DFT results

According to WC, Ca4BiSeSI in I-4m2 (remark: doubtful) has an orientationally averaged effective hole mass (harmonic average) of 0.378 mₑ.
According to PET-OMAD-S (machine-learned potential), Ge<sub>2</sub>PN<sub>3</sub> in P2<sub>1</sub>, no. 4 (remark: doubtful: it relaxed to a cell whose proportions differ from the given one's by over 8%) has a polycrystalline shear modulus in the Voigt-Reuss-Hill approximation of 63.15 GPa, a Young's modulus E in the Hill approximation of 151.7 GPa, a highest Γ-point phonon frequency of the simulation cell of 947.5 cm^-1, a mixing energy relative to GeN<sub>2</sub> and GeP<sub>2</sub> in the Pa-3 structure of 196.1 meV atom⁻¹, an isotropic Poisson ratio (VRH) of 0.201 and a longitudinal acoustic velocity (polycrystalline average) of 5.806 km/s.
According to r2SCAN-L, Al<sub>2</sub>NP in Pmn2<sub>1</sub>, no. 31 (remark: doubtful) has an orientationally averaged effective hole mass (harmonic average) of 0.431 mₑ.
At the r2SCAN level, Cd<sub>2</sub>B in P-3m1, no. 164 shows a V/N of 16.2 Å³ per atom.